Computed values

Mg<sub>5</sub>Pt (space group Cmcm, No. 63); r²SCAN; number of electrons in occupied 5d states per Pt atom: 9.6; band center ε_5d − E<sub>F</sub> of occupied Pt states: -3.46 eV